Simulation summary

Calculations on the coincidence interface of Mo(110) with N-terminated TiN(111) (matched at 14:13 surface cells, rotated by 0.8°, TiN strained by 0.2% and -2.7%) with r2SCAN (remark: an idealized interface) yield a lowest formation energy of an interfacial Mo vacancy (against bulk Mo) of 1.33 eV and a lowest formation energy of an interfacial Mo interstitial (against bulk Mo) of 3.10 eV.
With r2SCAN, we obtain for the coincidence interface of Mo(110) with N-terminated WC-type TaN(0001) (matched at 15:14 surface cells, rotated by 0.4°, TaN strained by 1.4% and -0.7%) (remark: an idealized interface) a lowest formation energy of an interfacial Mo vacancy (against bulk Mo) of 1.92 eV and a lowest formation energy of an interfacial Mo interstitial (against bulk Mo) of 1.72 eV.